Computed values

r2SCAN meta-GGA run on CoBe (Pm3̄m, cubic) finished: DOS at the Fermi level = 0.85 per eV per atom
r2SCAN meta-GGA run on TiFeCo2 (P4/mmm) finished: DOS at the Fermi level = 0.34 per eV per atom
r2SCAN meta-GGA run on Sc3Ni8In (R3m) finished: DOS at the Fermi level = 0.81 per eV per atom
r2SCAN meta-GGA run on Zr2Ti4Ga3N3 (C2/c) finished: DOS at the Fermi level = 0.37 per eV per atom
r2SCAN meta-GGA run on LaCu4 (I4/mmm) finished: DOS at the Fermi level = 0.50 per eV per atom
r2SCAN meta-GGA run on BaGe (I41/amd) finished: DOS at the Fermi level = 0.22 per eV per atom
r2SCAN meta-GGA run on ErRh₂Si₂ (I4/mmm, tetragonal) finished: DOS at the Fermi level = 0.42 per eV per atom
r2SCAN meta-GGA run on Y2ScAg (Imm2) finished: DOS at the Fermi level = 1.32 per eV per atom
r2SCAN meta-GGA run on Sr₃Mg₄Ge₄ (Immm, orthorhombic) finished: DOS at the Fermi level = 0.098 per eV per atom
r2SCAN meta-GGA run on InAl₂Ge₂ (P3̄m1, trigonal) finished: DOS at the Fermi level = 0.34 per eV per atom
r2SCAN meta-GGA run on La₂MgIr₄Ga₃ (P4̄m2, tetragonal) finished: DOS at the Fermi level = 0.41 per eV per atom
r2SCAN meta-GGA run on Ca₂ScInO (P4/mmm, tetragonal) finished: DOS at the Fermi level = 0.13 per eV per atom
r2SCAN meta-GGA run on La4Pt (I4/m) finished: DOS at the Fermi level = 0.77 per eV per atom
r2SCAN meta-GGA run on Hf₃Ni₂Ge₃ (Cmcm, orthorhombic) finished: DOS at the Fermi level = 0.44 per eV per atom
r2SCAN meta-GGA run on VAu₃Al (P1̄, triclinic) finished: DOS at the Fermi level = 0.38 per eV per atom
r2SCAN meta-GGA run on Nb₆FeAl (Pm3̄, cubic) finished: DOS at the Fermi level = 0.76 per eV per atom
r2SCAN meta-GGA run on Y3Sc2Mg3 (Immm) finished: DOS at the Fermi level = 1.13 per eV per atom
r2SCAN meta-GGA run on Zr₂RhSi (Amm2, orthorhombic) finished: DOS at the Fermi level = 0.83 per eV per atom
r2SCAN meta-GGA run on Ni₂PtSi₂ (P4/mbm, tetragonal) finished: DOS at the Fermi level = 0.13 per eV per atom
r2SCAN meta-GGA run on Sc₄AgAu₂Zn (R3̄m, rhombohedral) finished: DOS at the Fermi level = 0.62 per eV per atom
r2SCAN meta-GGA run on V₅MoRu₄ (P4/mmm, tetragonal) finished: DOS at the Fermi level = 0.89 per eV per atom
r2SCAN meta-GGA run on CrRh3Ir6 (P21/m) finished: DOS at the Fermi level = 0.90 per eV per atom
r2SCAN meta-GGA run on Sr2Ag3Sn2 (C2/m) finished: DOS at the Fermi level = 0.24 per eV per atom
r2SCAN meta-GGA run on LaCo₄B (P6/mmm, hexagonal) finished: DOS at the Fermi level = 0.56 per eV per atom
r2SCAN meta-GGA run on Ba₂BiTeO₆ (Fm3̄m, cubic) finished: DOS at the Fermi level = 0.17 per eV per atom
r2SCAN+U run on Ruddlesden-Popper Nd₄Ni₃O₁₀ (P2₁/c, monoclinic) finished: DOS at the Fermi level = 0.12 per eV per atom
r2SCAN meta-GGA run on Rb₃Pd₂O₆ (R3̄, rhombohedral) finished: DOS at the Fermi level = 0.26 per eV per atom
r2SCAN meta-GGA run on Hf4MnCo3 (Pmmm) finished: DOS at the Fermi level = 0.36 per eV per atom
r2SCAN meta-GGA run on La₄RhIr₂ (C2/m, monoclinic) finished: DOS at the Fermi level = 0.58 per eV per atom
r2SCAN meta-GGA run on Mg₂Ni₁₂P₇ (P3̄, trigonal) finished: DOS at the Fermi level = 0.67 per eV per atom
r2SCAN meta-GGA run on HfVCu₂Ge₄ (P4mm, tetragonal) finished: DOS at the Fermi level = 0.21 per eV per atom
r2SCAN meta-GGA run on ErMgSn (I4/mmm) finished: DOS at the Fermi level = 0.31 per eV per atom